DFT results

Ti3GeO8 in #38
functional: r2SCANh
remark: without LO-TO splitting
ω_max(Γ): 837 cm-1

TiSc2O5 in #62
functional: r²SCAN
remark: without LO-TO splitting
ω_max(Γ): 714 cm-1